Calculated properties

[DFT-r2SCAN] CaMgCu2P2 (P-3m1, trigonal): formation energy = -0.7 eV per atom
[DFT-r2SCAN] LiTi2C (R-3m, rhombohedral): magnetic moment = 0.2 μB per atom